First-principles data

When InAlO3 in R3 ((0001)-plane biaxial strain: +1.5%) is calculated with GLLB-SC (remark: doubtful), the hole mass (harmonic mean over directions) is 3.108 m_e.
When V2W3 in C2/m (+3.6% uniaxial strain along [001]) is calculated with DFT-PBEsol (remark: doubtful), the energy relative to the unstrained cell is 12.87 meV/atom.